Simulation summary

r2SCAN+rVV10 run on MoW2Nb2 (#42) finished: average volume per atom = 16.5 A^3/atom
HSEsol run on OsTe2 (Pnnm), (010) surface, 12.8 Å film finished: theoretical minimum direct energy gap = 0.505 eV
rVV10 run on ScSb5Se6Te3 (#8), 2D form, 1 layer thick (remark: doubtful) finished: ionization potential (IP) = 5.01 eV
vdW-DF3-opt2 run on (100)-oriented ordered Rb0.5Li0.5Br surface (#71), film 8.5 angstroms in thickness finished: ionization potential (IP) = 6.21 eV
DFT-PBEsol run on FeTlK2O4 (#82) (remark: not the ground state) finished: net magnetic moment μ = 0.62 Bohr magnetons per atom
GW (G0W0@r2SCAN) run on AlInBeSe4 (#82) finished: theoretical largest energy gap near the Fermi level = 2.830 eV, theoretical electronic gap between occupied and empty levels = 2.830 eV
r2SCAN+SOC run on Sn3Te (#123), Pb incorporated on the Sn sublattice (Pb_Sn) (next to 4 Sn and 2 Te), 1 of 24 replaced (remark: doubtful: it includes the strain energy of another functional's geometry) finished: energy of substitution = -0.08 eV
DFT-r2SCAN run on Mo2C (#162), Ge incorporated on the C sublattice (Ge_C) (site 2 of 2), 1 of 9 replaced finished: unit-cell parameter a = 5.296 Å, c-axis lattice parameter = 4.814 Å, average distance from the dopant site to its 6 nearest neighbors = 2.398 Å, change in cell volume per atom = 4.454 %